Compound & Space group & Case & Method & Shear modulus μ [GPa] & E-modulus [GPa] & observed \\
\hline
Th2TiWN6 & R3 & no spin & r²SCAN & 75.9 & 201 & - \\
Na$_{3}$O$_{4}$Ru & P2/c, #13 & - & r²SCAN & 51 & 127 & - \\
manganese(II) oxide & I$\bar{4}$m2, #119 & - & r2SCAN+U & 27 & 75 & MnO (cubic, Fm-3m): Young's modulus = 173 GPa (polycrystal, 293 K); MnO (manganosite, Fm-3m): shear modulus = 68.3 GPa (298 K) \\
MnSb$_{3}$Ti$_{5}$ & P6$_{3}$/mcm, #193 & - & r²SCAN & 58 & 148 & - \\
CuNaNi$_{3}$O$_{8}$ & R$\bar{3}$m, #166 & - & r2SCAN+U & 41 & 102 & - \\
Rh$_{2}$ScV & Fm$\bar{3}$m, #225 & - & r²SCAN & 47 & 130 & - \\
BaBi$_{3}$Fe$_{5}$K$_{2}$MnO$_{15}$ & P$\bar{1}$, #2 & - & r²SCAN & 30 & 79 & - \\
germanium disulfide & I$\bar{4}$2d, #122 & - & r2SCAN+rVV10 & 9 & 24 & GeS2 (amorphous): shear modulus = 6.06 GPa (glass, listed for glass transition range), Young's modulus = 20 GPa \\